formula  symmetry  system  method  result
Rb2PbSeSO6  R-3m  -  SevenNet-0 (machine-learned potential)  G_VRH 9.47 GPa; Hill Young's modulus EH 25.43 GPa; elastic stiffness coefficient c11 53.72 GPa; elastic stiffness coefficient c12 23.41 GPa; elastic stiffness coefficient c13 16.42 GPa; elastic stiffness coefficient c33 32.59 GPa
ordered Ga₀.₅Al₀.₅P  P4̄m2  +0.75% uniaxial strain along [100]  CHGNet 0.3.0 (machine-learned potential)  average volume per atom 21 Å^3/atom